First-principles data

Q: What does r²SCAN give for RuBa$_{3}$O$_{6}$ [No. 14]?
A: The mean Ba Bader volume is 23.7 Å^3, the mean Ru Bader volume is 9.3 Å^3 and the mean O Bader volume is 14.4 Å^3.